DFT results

## Pd2ZnIn (P4/mmm), Cd substituting for In, 1 in 8
GGA-PBEsol results
density of states within about 0.4 eV of the Fermi level: 0.372 states/eV per atom

## orthorhombic Au₂In (100) (Cmc2₁), 8.8 Å film
HSE results
remark: doubtful: the cells may differ in a second way, such as a distortion that only some of them made, so their differences needn't come from the stated change
work function: 4.3 eV

## ZrTiSe2Te2, P substituting for Te (site 4 of 4) in a sheet, 1 in 12
GGA-PBEsol results
density of states within about 0.4 eV of the Fermi level: 0.332 states/eV per atom

## orthorhombic IrAg₂Zn₈ (001) (Immm), 11.4 Å film
GGA-PBEsol results
remark: doubtful
density of states within about 0.2 eV of the Fermi level: 0.334 states/eV per atom

## ZrSnS4 (Pmn21), sheet, 2 layers
HSE results
ionization potential: 7.3 eV

## InGa2AlSe4 (P3m1), Hg substituting for Al (next to 1 In and 3 Se), 1 in 6
r2SCAN+D3(BJ) results
remark: doubtful
net spin moment of the cell: 0.125 μB
largest spin moment on one atom: 0.011 μB

## monoclinic Sr₅N₂S₂ (100) (C2/m), 11.3 Å film
r2SCAN+D3(BJ)+SOC results
computed smallest direct gap: 1.278 eV

## FeGa3 (P42/mnm), Rh substituting for Ga (2-fold site), 1 in 24
LDA results
remark: doubtful: it includes the strain energy of another functional's geometry
substitution energy: 1.6 eV

## RhPt2Sn4 (R-3m), (10-11) surface, 7.2 Å film
PET-OMAD-S (machine-learned potential) results
surface energy: 0.8 J/m2

## trigonal Nb₂V₂CN₃ (P3m1)
HSE results
density of states within about 0.4 eV of the Fermi level: 0.281 states/eV per atom

## B2AsP (Pmc21)
GGA-PBEsol results
energy of mixing from BP and BAs in the P63mc structure: 8.009 meV/atom

## tetragonal Ag₂CuSbSe₄ (100) (I4̄2m), 11.5 Å film
r²SCAN results
mean distance to the nearest neighbour: 2.490 Å
distance between the film's outermost nuclei: 11.38 Å
shortest distance between two atoms: 2.404 Å